Q: What does TASK give for an O vacancy with added N near the interface of amorphous HfO2 on amorphous InGaZn4O7 (0.2 Å into the amorphous HfO2 from interface 1) (remark: one site in one model; includes a wider rearrangement of the stack; the same calculation in HSE06 missed its lab check)?
A: The ε(+4/+2) − E_VBM, a-InGaZn4O7 is 0.68 eV, the ε(+2/+1) − E_VBM, a-InGaZn4O7 is 1.58 eV and the ε(+1/-1) − E_VBM, a-InGaZn4O7 is 1.65 eV.